DFT results

Within r2SCAN ΔSCF on r2SCAN+rVV10 geometries, a surface Ta atom (bonded to H and 3 N; level with the adsorbate-free surface's top heavy atom; one of 2 alike) beside reacted hexafluoroacetylacetone (enol) (split into C5HF6O2 (on Ta) and H (on Ta)) on bare θ-TaN(0001), ending in Ta (coverage 1.12 per nm²) (remark: its lab check passed, but had no case like this; the surface is metastable, as it has a lower form; its calibration, in a metal, may not carry over; other products may be lower) is found to have a Ta 4f7/2 binding energy (referenced to the Fermi level, calibrated to one measured line) of 22.81 eV.
Within r2SCAN ΔSCF on r2SCAN+rVV10 geometries, a surface Ta atom (bonded to 10 Ta, and to 2 C and W of the adsorbate; 0.1 Å above the adsorbate-free surface's top heavy atom) beside reacted W(CO)6 (split into C5O5W (on Ta) and CO (on Ta)) on bare Ta(110) (coverage 0.81 per nm²) (remark: its lab check passed, but had no case like this; other products may be lower) is found to have a Ta 4f7/2 binding energy (referenced to the Fermi level, calibrated to one measured line) of 22.32 eV, a ΔBE(Ta 4f7/2) vs. the substrate peak of 0.76 eV, a Ta 4f7/2 core-level shift excluding final-state screening, relative to the same line of the substrate of 0.68 eV and a ΔBE_final(Ta 4f7/2) vs. substrate peak of 0.08 eV.